First-principles data

1. hydroxylated monoclinic ZrO₂ (1̄11) surface with a bridging OH density of 4.5 nm⁻², H2O adsorbed on a full inhibitor layer of butanethiol (bound by BuSH + OH* → C4H9S* + H2O; 3.0 per nm²), 1.33 nm² cell: r2SCAN+rVV10 d_min(O_molecule–Zr_surface) 2.34 Å, d_min(H_molecule–S_surface) 2.22 Å, net QTAIM (Bader) charge of the adsorbed species -0.01 e